Simulation summary

Within ωB97M-V//ωB97X-D3(BJ) (ωB97X-V for some structures), Ru(C₆H₆) + PH₃ → RuH(C₆H₆)(PH₂) (gas phase, oxidative addition) (remark: this method missed its lab check on activation energies) is found to have a 298 K activation enthalpy for the singlet channel measured from the separated-reactant asymptote of -103.5 kJ mol⁻¹. Within ωB97M-V//ωB97X-D3(BJ), the abstraction reaction Si(OCH₃)₄ + OH → Si(OCH₂)(OCH₃)₃ + H₂O in the gas phase (remark: this method missed its lab check on activation energies) is found to have an enthalpy barrier at 298 K with respect to the free reactants on the doublet potential energy surface of -15.4 kJ mol⁻¹. the protonolysis reaction Sn(CH₃)₄(g) + HCOOH(g) → Sn(HCOO)(CH₃)₃(g) + CH₄(g) was studied in ωB97M-V//ωB97X-D3(BJ) (remark: this method missed its lab check on activation energies), where its 298 K activation enthalpy for the singlet channel measured from the separated-reactant asymptote equals 98.7 kJ mol⁻¹. Within ωB97M-V//ωB97X-D3(BJ), the gas-phase reaction Hf(CH3)2Cp2 + HOSiH2OSiH2OH → Hf(OSiH2OSiH2OH)(CH3)Cp2 + CH4 (path: direct proton transfer from the second OH; second reactant: a molecular model of a pair of neighbouring silanols; surface modeled: silica) (remark: not checked against measurements) is found to have a 298 K activation enthalpy for the singlet channel measured from the separated-reactant asymptote of 5.6 kJ mol⁻¹. the protonolysis reaction ZrF₃I(g) + HI(g) → ZrF₂I₂(g) + HF(g) was studied in CCSD(T)//ωB97X-D3(BJ) (remark: the same calculation in ωB97M-V missed its lab check on activation energies; the saddle lies below the separated products; its basis overbinds saddles with such heavy atoms, so the barrier is probably too low), where its 298 K activation enthalpy for the singlet channel measured from the separated-reactant asymptote equals 30.9 kJ mol⁻¹. Within CCSD(T)//ωB97X-D3(BJ), the protonolysis reaction SiBr₂(NH₂)₂(g) + NH₃(g) → SiBr(NH₂)₃(g) + HBr(g) (remark: the same calculation in ωB97M-V missed its lab check on activation energies; the saddle lies below the separated products; a lower saddle may exist; its basis overbinds saddles with such heavy atoms, so the barrier is probably too low) is found to have a 298 K activation enthalpy for the singlet channel measured from the separated-reactant asymptote of -2.1 kJ mol⁻¹. the protolysis of Hf(N(CH₃)₂)4 by N₂H₄ in the gas phase, giving Hf(N(CH₃)₂)3(NH₂NH) and HN(CH₃)₂ was studied in PW6B95-D3(BJ)//ωB97X-D3(BJ) (remark: the same calculation in ωB97M-V missed its lab check on activation energies), where its 298 K activation enthalpy for the singlet channel measured from the separated-reactant asymptote equals -20.0 kJ mol⁻¹. Within CCSD(T)//ωB97X-D3(BJ), the gas-phase formation of TaH₄(CH₃O) and AlH₂(CH₃O) from TaH₃(CH₃O)₂ and AlH₃ via ligand exchange (remark: not checked against measurements; the saddle lies below the separated products; its basis overbinds saddles with such heavy atoms, so the barrier is probably too low) is found to have a 298 K activation enthalpy for the singlet channel measured from the separated-reactant asymptote of -80.7 kJ mol⁻¹.